With rigid-ion Morse (force field), we obtain for stishovite (SiO₂) (P4₂/mnm) a structural energy difference relative to the P3121 form of 258.9 meV per atom.